DFT results

compound  space group  functional  CBM effective mass [mₑ]
magnesium hafnium oxide (MgHfO3)  I4/mcm  PBE  0.33